First-principles data

DFT-r2SCAN gives trigonal AlBP₂ (P3m1) (at 3 GPa) a change in volume of -2.591 %.
DFT-PBEsol gives rhombohedral RbYIn₂F₆ (R3) (at 1.5 GPa) a change in volume of -10.57 %.
DFT-r2SCAN predicts that trigonal ordered In₀.₅Al₀.₅N (P3m1) (at 6 GPa) has a change in volume of -3.287 %.
DFT-r2SCAN predicts that tetragonal GaAl₂N₃ (P4/nmm) (at 5 GPa) has a change in volume of -1.798 %.